1. CoAg (P-6m2), (11-20) surface, 5.4 Å film: GGA-PBE spin polarization around the Fermi energy -71.38 %, maximum local spin moment 1.860 μB
2. L10 iron platinum (110), d_slab = 11.4 Å: LDA (VWN) (remark: doubtful) spin polarization around the Fermi energy -55.28 %
3. Al1 Co2 Fe1 (No. 225): GGA-PBE (remark: doubtful: the average over energy may be far from the value at the Fermi level itself, and can even change the other way) spin polarization around the Fermi energy 3.54 %
4. Co1 Ni2 Si6 (No. 164), neutral Co antisite on the Si site (CoSi) (next to 4 Ni), 36-atom simulation cell: GGA-PBE spin polarization around the Fermi energy -14.57 %, net magnetic moment of the simulation cell (spin only) 1.158 μB, maximum local spin moment 0.953 μB
5. Al2 Au2 Pr1 (No. 129): GGA-PBEsol spin polarization around the Fermi energy 77.04 %, maximum local spin moment 2.020 μB
6. Heusler MnCo2Si (Fm-3m), Al substituting for Si, 1 in 8: GGA-PBEsol (remark: doubtful: the average over energy may be far from the value at the Fermi level itself, and can even change the other way) spin polarization around the Fermi energy 65.42 %
7. Fe2 Mn1 Ni9 (0001) (No. 164), d_slab = 6.1 Å: GGA-PBEsol (remark: doubtful) spin polarization around the Fermi energy -47.30 %
8. Co1 Ni1 (11-20) (No. 166), d_slab = 7.3 Å: GGA-PBEsol (remark: doubtful) spin polarization around the Fermi energy -70.42 %
9. Co3 Ru1 (0001) (No. 194), d_slab = 6.0 Å: GGA-PBEsol spin polarization around the Fermi energy 20.87 %, maximum local spin moment 1.275 μB
10. rock-salt nickel oxide (001), d_slab = 6.3 Å: revPBE (remark: not the ground state; doubtful) spin polarization around the Fermi energy -11.69 %
11. Co1 Ni1 Si2 (110) (No. 25), d_slab = 8.7 Å: GGA-PBE (remark: doubtful) spin polarization around the Fermi energy -8.97 %
12. Co1 Nb1 Ru5 Ta1 (No. 71), Mn-for-Nb substitution (MnNb), 1 in every 4 substituted: GGA-PBE (remark: doubtful) spin polarization around the Fermi energy 4.06 %
13. L10 NiFe (P4/mmm), (110) surface, 8.9 Å film: LDA (remark: doubtful) spin polarization around the Fermi energy -52.04 %
14. Co1 Fe1 (010) (No. 65), d_slab = 8.1 Å: GGA-PBE spin polarization around the Fermi energy -68.93 %, maximum local spin moment 2.867 μB
15. Ge2 Pr2 Sn1 (No. 127): r²SCAN spin polarization around the Fermi energy 67.92 %, maximum local spin moment 2.138 μB
16. MnPt3, (111) film, about 9 Å thick, with Nb for the outermost Mn: GGA-PBEsol spin polarization around the Fermi energy 28.70 %, maximum local spin moment 3.768 μB